trigonal NbS$_5$Se$_3$W$_3$ [No. 156] by rev-vdW-DF2 → mean density of states in a window of roughly ±0.4 eV centred on E$_F$ 0.249 states/eV per atom
Hf8Mo4CN3 [P-3m1] by r²SCAN → mean density of states in a window of roughly ±0.4 eV centred on E$_F$ 0.808 states/eV per atom